Computed values

We ran DFT (PBEsol) on RhCuGa$_{2}$ in Cmme and found that its ρ(300 K) for 8 nm × 8 nm wire is 62.6 micro-ohm cm. When SrZnBi2 (101) in I4/mmm is calculated with r2SCAN meta-GGA, the workfunction is 3.76 eV.